First-principles data

[r2SCAN+rVV10] double perovskite Ba2CoWO6 (remark: doubtful): density of states within about 0.4 eV of the Fermi energy = 0.259 states/eV per atom, spin polarization ratio near the Fermi energy = -99.92 %
[PBEsol] Ag2CoSn (1 1 0) surface (space group F-43m), 4.5 Å thick layer: E_surf = 0.91 J m-2
[PBEsol] RhPt (10-10) surface (space group R-3m), 5.5 Å thick layer: workfunction = 5.27 eV
[r²SCAN] AgAl5 (space group C2/m), (100) surface, 7.1 Å film (remark: doubtful): density of states within about 0.2 eV of the Fermi energy = 0.482 states/eV per atom
[MACE-MPA-0 (machine-learned potential)] boron arsenide (BAs) (space group P63/mmc), 2D form, 1L (remark: doubtful: it includes the strain energy of another functional's geometry): formation energy per atom = 0.44 eV per atom
[PBEsol] ordered Ga0.5Al0.5Sb (1 0 0) surface (space group P-4m2), 10.9 Å thick layer: conduction band minimum below the vacuum level = 4.24 eV
[r²SCAN] Bi2Sb2STe5 (0 1 0) surface (space group Cm), 4.3 Å thick layer (remark: doubtful: it includes the strain energy of another functional's geometry): E_surf = 0.16 J m-2
[r²SCAN] InGaAlP3 (0 1 0) surface (space group Imm2), 5.9 Å thick layer: conduction band minimum below the vacuum level = 4.84 eV